DFT results

Q: What does PET-OMAD-S (machine-learned potential) give for SnNb3C2Ge2 [P3m1]?
A: The heat of formation is 0.4 eV/atom.

Q: What does DFT-r2SCAN give for IrCu<sub>3</sub>Al<sub>8</sub> [C222] (+3% biaxial strain in (001), no Poisson relaxation)?
A: The computed E<sub>gap</sub> is 0.0 eV.

Q: What does SCAN give for SiO<sub>2</sub> [P6<sub>2</sub>22]?
A: The computed E<sub>gap</sub> is 6.1 eV.
When SiO2 (α-quartz, P3121) is measured, the band gap is 8.9 eV.

Q: What does MACE-MPA-0 (machine-learned potential) give for Ti<sub>2</sub>PdZn [P4/mmm]?
A: The C<sub>11</sub> is 123.4 GPa, the C<sub>12</sub> is 132.5 GPa, the C<sub>13</sub> is 109.2 GPa, the C<sub>33</sub> is 159.2 GPa and the C<sub>44</sub> is 60.11 GPa.

Q: What does PET-OMAD-S (machine-learned potential) give for LuI<sub>2</sub> [Fm-3m]?
A: The V/N is 33 Å³ per atom.

Q: What does DFT-PBE give for Ti<sub>3</sub>Sn [Cmcm] (+2% biaxial strain parallel to (010))?
A: The distance from titanium to the furthest atom in its first coordination sphere is 2.985 Å and the strain along the (010) plane normal is -2.986 %.

Q: What does MS2 give for antiperovskite Ti<sub>3</sub>TlC?
A: The computed E<sub>gap</sub> is 0.0 eV.

Q: What does DFT-r2SCAN give for ordered Sn<sub>0.625</sub>Ge<sub>0.375</sub> [Cm] (ordering with Cm symmetry, 75% of pairs unlike)?
A: The lattice parameter along the a axis is 16.37 Å, the unit-cell parameter b is 4.397 Å, the cell length c is 7.620 Å, the calculated density is 5.548 g/cm^3, the mean nearest-neighbour distance is 2.677 Å and the β (conventional cell) is 117.7 deg.

Task: estimate the DFT-PBEsol result for HfSnGeSiO<sub>8</sub> [P2].
Answer: heat of formation -2.5 eV/atom

Q: What does PBE+U give for Mo<sub>4</sub>Mn<sub>2</sub>InO<sub>17</sub> [P-3m1]?
A: The magnetic moment is 0.4 μ_B/atom.

Task: estimate the r2SCAN+D3(BJ) result for Lu<sub>2</sub>Bi<sub>2</sub>AsCl [P3m1].
Answer: heat of formation -0.7 eV/atom

Task: estimate the DFT-PBEsol result for Pt<sub>2</sub>LiAg<sub>3</sub>H<sub>4</sub> [C2].
Answer: N(E) within ~0.2 eV of E<sub>F</sub> 0.125 states/eV per atom

Q: What does DFT-PBEsol give for ordered Hf<sub>0.75</sub>Zr<sub>0.25</sub>O<sub>2</sub> [Cmmm]?
A: The V/N is 11 Å³ per atom.

Task: estimate the SevenNet-l3i5+D3(BJ) (machine-learned potential) result for NaBiSe<sub>2</sub> [R-3m].
Answer: V/N 26 Å³ per atom

Task: estimate the DFT-PBE result for a two-dimensional (2D) nanosheet of ordered Sb<sub>2</sub>S<sub>1.5</sub>Se<sub>1.5</sub> (isotropic in-plane strain of +2%) (remark: doubtful).
Answer: ionisation energy 5.7 eV

Task: estimate the DFT (LDA) result for a two-dimensional (2D) nanosheet of ordered InTe<sub>0.5</sub>Se<sub>0.5</sub> (isotropic in-plane strain of -3%) (remark: doubtful).
Answer: electron affinity (EA) 4.3 eV

Q: What does PBE0@PBE give for InGa2AlO6 [Cm] (+1% biaxial strain in the (100) plane)?
A: The computed E<sub>gap</sub> is 4.4 eV.

Q: What does DFT-PBEsol give for a two-dimensional (2D) nanosheet of TaSe<sub>2</sub> (uniaxial ε = -0.75% along the shortest lattice translation)?
A: The lowest zone-center optical phonon frequency (negative if imaginary) is 135.3 1/cm.

Q: What does DFT-HSE06 give for wurtzite SiGe [P63mc]?
A: The computed E<sub>gap</sub> is 1.0 eV.
Experimentally, Si0.5Ge0.5 (alloy, amorphous) has an optical gap of 1.45 eV (film, hydrogenated a-Si,Ge:H, about 50 at.% Ge, glow discharge, Tauc plot).

Task: estimate the DFT-r2SCAN result for MgZn<sub>5</sub>O<sub>6</sub> [Cm] (-1.6% biaxial strain parallel to (001)).
Answer: computed E<sub>gap</sub> 1.5 eV

Q: What does DFT-PBEsol give for ordered Ge<sub>0.875</sub>Sn<sub>0.125</sub> [Cm]?
A: The mean bond length between the Sn site and its 4 nearest neighbours is 2.604 Å.

Task: estimate the DFT-PBE result for L12 Fe<sub>3</sub>Pt [Pm-3m] (under 3 GPa).
Answer: N(E) within ~0.2 eV of E<sub>F</sub> 1.075 states/eV per atom, spin polarisation near the Fermi level -58.52 % and largest local spin magnetic moment μ<sub>spin</sub> 2.673 μB
Experiment gives Fe3Pt (Cu3Au type, Pm-3m) at ambient pressure an ordered moment of 2.7 μB (for Fe, 4.2 K, atomically ordered).

Q: What does DFT-PBEsol give for a two-dimensional (2D) nanosheet of WTeSe?
A: The mean nearest-neighbour distance is 2.586 Å, the distance between the outermost atomic planes is 3.771 Å, the lattice parameter along the a axis is 3.383 Å, the unit-cell parameter b is 5.834 Å and the mean bond length between the Se site and its 3 nearest neighbours is 2.528 Å.

Task: estimate the DFT-r2SCAN result for RuTiCN [P6<sub>3</sub>mc] (under 2 GPa).
Answer: ΔV/V<sub>0</sub> -1.399 %

Q: What does DFT-r2SCAN give for ordered HfS<sub>0.5</sub>Se<sub>1.5</sub> [P3m1] (remark: doubtful: it includes the strain energy of another functional's geometry)?
A: The heat of formation is -1.6 eV/atom.

Q: What does DFT-r2SCAN give for ordered FeSn<sub>0.5</sub>Si<sub>0.5</sub> [P-6m2]?
A: The magnetic moment is 1.0 μ_B/atom.

Task: estimate the DFT-r2SCAN result for NbMoN<sub>2</sub> [P-3m1].
Answer: V/N 10 Å³ per atom

Task: estimate the DFT (LDA) result for MoMn<sub>2</sub>Si [Fm-3m].
Answer: lowest zone-center optical phonon frequency (negative if imaginary) 221.3 1/cm

Task: estimate the DFT-PBEsol result for Sc<sub>2</sub>InAl<sub>3</sub>N<sub>6</sub> [Cm] (-4.5% biaxial strain in (001), no Poisson relaxation).
Answer: computed minimum direct band gap 1.912 eV

Q: What does DFT (LDA) give for a two-dimensional (2D) nanosheet of Bi<sub>2</sub>Se<sub>3</sub>?
A: The ionisation energy is 6.1 eV.

Q: What does HSEsol give for AgPAsI [Pmm2]?
A: The computed E<sub>gap</sub> is 0.0 eV.

Q: What does optB86b-vdW give for SnSi<sub>5</sub> [Imm2]?
A: The V/N is 22 Å³ per atom.